DFT results

LDA run on AgMo in Cmmm finished: N(E) within ~0.2 eV of EF = 0.669 states/eV per atom, average electron speed at the Fermi level = 5.764 10⁵ m/s
r2SCAN run on CGeSn2 in P3m1, under 8 GPa finished: N(E) within ~0.2 eV of EF = 0.211 states/eV per atom
PBE run on GeHfO8Zr2 in P-4m2 finished: formation energy from the elements = -2.9 eV/atom
EAM (force field) run on CoNi3Pd2 in C2 finished: compression modulus = 148 GPa
LDA run on Ti3Al in P63/mmc, +3.6% shear strain between [0001] and [1-100] finished: energy relative to the unstrained structure = 3.823 meV/atom, shear stress τ = 2.181 GPa
rev-vdW-DF2 run on AuPF4 in Cmmm (remark: doubtful: it relaxed to a cell whose proportions differ from the given one's by over 8%) finished: computed bandgap energy = 0.1 eV
PBEsol run on ScInGa2O6 in P-3m1, -1% biaxial strain in the (10-10) plane finished: computed bandgap energy = 2.2 eV
PET-OMAD-S (machine-learned potential) run on GeNa2O4Pb in P-3m1, under 4 GPa finished: volume = 15 A^3/atom